Within r2SCAN meta-GGA, an As substitutional on Se (As_Se) in Hg3SeTe2 (I-4m2) (1 of 5 replaced) is found to have an a of 4.560 Å, a lattice constant c of 19.26 Å, an average distance from the dopant site to its 4 nearest neighbors of 2.588 Å and a relative change in mean atomic volume of -0.603 %. Within PBE+D3(BJ), a two-dimensional crystal of WMoSe3Te (Pmn21) (2-layer stack) (remark: doubtful) is found to have a CBM depth below vacuum of 4.32 eV. A neutral W-on-Nb antisite (W_Nb) in NbW2Mo2C5 (P3m1) (40-atom cell, chemical potentials of the pure elements) was studied in r2SCAN meta-GGA, where its formation energy E_f equals 0.10 eV. Li3NbTeS3 (R3m) was studied in GGA-PBEsol, where its CBM effective mass equals 1.70 mₑ. Li2FeNiO4(100) surface (I-4m2) (film thickness 3.9 Å) was studied in PW91, where its electronic DOS in a window of about ±0.2 eV centered on the Fermi energy equals 0.512 states/eV per atom, its spin polarisation of the electronic states near the Fermi level equals -23.89 % and its maximum local spin moment equals 3.222 μ_B. A two-dimensional crystal of NbWS4 (Pmma) (number of layers: 1) was studied in PBE+D3(BJ), where its calculated band gap equals 0.00 eV. In2Ga2As2BiSb (Pm) was studied in GGA-PBEsol, where its V/N equals 29.1 Å3/atom. Within HSEsol, the (010) surface of In2GaAs2Sb (Imm2) (12.9 Å film) is found to have a CBM depth below vacuum of 3.90 eV. A neutral missing N atom (v_N) (site 6 of 6) in W3Mo5N8 (Cm) (cell size N_atoms = 32) was studied in GGA-PBE, where its electronic DOS in a window of about ±0.4 eV centered on the Fermi energy equals 0.420 states/eV per atom. Within DFT-LDA, a neutral Si vacancy (site 8 of 9) in GeSi9 (R3m) (30-atom cell, Ge-rich) (remark: doubtful: it includes the strain energy of another functional's geometry) is found to have a formation energy E_f of 2.88 eV. Within HSE06 hybrid DFT, LuInScAlO6 (R3) is found to have a calculated band gap of 5.30 eV. Within rev-vdW-DF2, Ge3Sn3N8 (P-6) (remark: doubtful) is found to have a harmonic average of the effective mass of holes over crystal directions of 2.262 mₑ. A two-dimensional crystal of WMoS3Se (Cm) (2-layer stack) was studied in DFT-LDA (remark: doubtful), where its ionization potential (IP) equals 5.87 eV. Within PET-OMat-S (machine-learned potential), Pt2Li3AgH4 (C2) (remark: doubtful) is found to have a formation enthalpy of -0.37 eV per atom. A neutral Tl-on-Al antisite (Tl_Al) in TlAlSSe (R3m) (28-atom cell, chemical potentials of the pure elements) was studied in SevenNet-0 (machine-learned potential), where its formation energy E_f equals 2.52 eV. Within GGA-PBE, a neutral missing Ga atom (v_Ga) (next to 2 S and 2 Te) in Ga2Te2S (Cc) (cell size N_atoms = 40) is found to have a mean outward relaxation of the nearest neighbours around the defect of -0.196 Å and a largest host-atom relaxation distance of 1.363 Å. A thin (010)-oriented layer of TiMo (approximately 9 Å thick, {110} in cubic notation, with copper replacing the outermost titanium) was studied in GGA-PBEsol, where its average nearest-neighbor distance ⟨dNN⟩ equals 2.544 Å, its vertical distance between the top and bottom atoms equals 6.544 Å and its distance from a substituted site to the nearest host atom in the film equals 2.598 Å. PdNiGeSi(110) surface (Pmm2) (film thickness 4.6 Å) was studied in GGA-PBEsol, where its surface formation energy equals 0.96 J/m^2. GeSi7 (Pm) was studied in GGA-PBEsol, where its a equals 6.354 Å, its unit cell dimension b equals 3.844 Å, its lattice constant c equals 6.658 Å, its calculated density equals 2.749 g/cm³, its average nearest-neighbor distance ⟨dNN⟩ equals 2.353 Å and its average distance between Ge and its 4 nearest neighbours equals 2.388 Å. Within PBE0@PBE, Cd2SeTe(11-20) surface (P3m1) (film thickness 6.8 Å) is found to have a calculated Eg^dir of 3.046 eV. Within revTPSS, HfTi2CN2 (I4mm) (remark: doubtful: the k-mesh, or the interpolation on it, may be too coarse) is found to have an electronic DOS in a window of about ±0.4 eV centered on the Fermi energy of 0.308 states/eV per atom. Cu2As(100) surface (P4/nmm) (film thickness 9.4 Å) was studied in GGA-PBEsol, where its electronic DOS in a window of about ±0.2 eV centered on the Fermi energy equals 0.306 states/eV per atom. cesium hexafluorozirconate(10-10) surface (P-3m1) (film thickness 16.1 Å) was studied in HSE06@PBE, where its calculated band gap equals 8.49 eV. Within GGA-PBE, the (11-20) surface of CuGaTe2 (R-3m) (6.0 Å film) is found to have a vacuum work function of 4.65 eV. Ga4AlSb5(100) surface (Imm2) (film thickness 8.7 Å) was studied in HSE06 hybrid DFT, where its ionization potential (IP) equals 5.00 eV. Mg3Zn2O5 (R-3m) was studied in r2SCAN+D3(BJ) (remark: doubtful: it includes the strain energy of another functional's geometry), where its formation enthalpy equals -2.45 eV per atom. Within GGA-PBE, titanium disulfide (P-3m1) is found to have a mean Fermi velocity ⟨vF⟩ of 3.411 10⁵ m/s. Within GGA-PBE, a S substitutional on Sb (S_Sb) (next to 3 Ga and 1 In) in InGa2Sb3 (P3m1) (1 of 12 replaced) is found to have an a of 4.502 Å, a lattice constant c of 10.87 Å, an average distance from the dopant site to its 4 nearest neighbors of 2.643 Å and a relative change in mean atomic volume of -1.260 %. Within GGA-PBE, the (100) surface plane of matlockite (PbFCl) (film thickness 4.1 Å) is found to have a surface formation energy of 0.17 J/m^2. Within GGA-PBE, a neutral missing C atom (v_C) (next to 2 Hf and 3 Ta) in TaHfC2 (P-6m2) (32-atom cell, chemical potentials of the pure elements) (remark: doubtful) is found to have a formation energy E_f of 2.55 eV. A Sn substitutional on Ga (Sn_Ga) (6-fold site) in GaAlO3 (Cm) (dopant: Sn, 25%) was studied in GGA-PBEsol, where its a equals 12.33 Å, its unit cell dimension b equals 3.047 Å, its lattice constant c equals 5.805 Å, its average distance from the dopant site to its 6 nearest neighbors equals 2.159 Å and its relative change in mean atomic volume equals 6.082 %. Within PET-MAD-S 1.6+D3(BJ) (machine-learned potential), GeSiO4(010) surface (Cmmm) (film thickness 9.2 Å) is found to have a surface formation energy of 1.59 J/m^2.